Computed values

[GGA-PBEsol] FeCaO2Cl (#12), (100) facet, 18.7 Å film (remark: not the ground state): specific surface energy = 0.53 J/m2
[r2SCAN+SOC] Cu4Ag5 (#42), (100) facet, 7.8 Å film (remark: doubtful: it includes the strain energy of another functional's geometry): specific surface energy = 1.20 J/m2
[HSE] Rh3Ta (#194), (0001) facet, 4.4 Å film (remark: doubtful: it includes the strain energy of another functional's geometry): specific surface energy = 2.41 J/m2
[HSE12] CuAl (#11), (010) facet, 10.0 Å film (remark: doubtful: it includes the strain energy of another functional's geometry): specific surface energy = 1.34 J/m2
[PET-MAD-S 1.6 (machine-learned potential)] YAlSi (P-62m), (10-10) surface, 6.0 Å film: specific surface energy = 1.16 J/m2
[HSE] PdNaKS2 (#36), (010) facet, 5.5 Å film: specific surface energy = 0.40 J/m2
[GGA-PBEsol] Al3PdCo2Zr3 (#189), (10-10) facet, 6.0 Å film: specific surface energy = 2.33 J/m2
[BEEF-vdW] In5Ge (Cmmm), (010) surface, 8.2 Å film (remark: doubtful: it includes the strain energy of another functional's geometry): specific surface energy = 0.30 J/m2
[SevenNet-0 (machine-learned potential)] AlCoTi (#63), (001) facet, 6.0 Å film: specific surface energy = 1.93 J/m2
[r²SCAN] RhGe4 (#152), (10-10) facet, 14.3 Å film: specific surface energy = 1.07 J/m2
[GGA-PBEsol] Sc2N (R-3m), (11-20) surface, 9.6 Å film: specific surface energy = 1.82 J/m2
[r2SCAN+SOC] Pt4CuGa (C2/m), (110) surface, 10.8 Å film: specific surface energy = 1.79 J/m2
[HSE] AlMn (#221), (110) facet, 14.4 Å film (remark: doubtful: it includes the strain energy of another functional's geometry): specific surface energy = 1.11 J/m2
[r2SCAN+SOC] Pd2B (#58), (001) facet, 6.2 Å film: specific surface energy = 2.01 J/m2
[HSE] CsScS2 (R3m), (11-20) surface, 5.7 Å film: specific surface energy = 0.47 J/m2
[GGA-PBEsol] Y4Co4Ga (C2/m), (010) surface, 4.0 Å film: specific surface energy = 1.44 J/m2